First-principles data

1. Pt4NiAlCo4 (Cmmm): GGA-PBEsol (remark: doubtful: the cell and its end members may not have kept one structure) alloy formation enthalpy from the Cmmm parent compounds Pt4NiAl5 and Pt4NiCo5 -17.06 meV per atom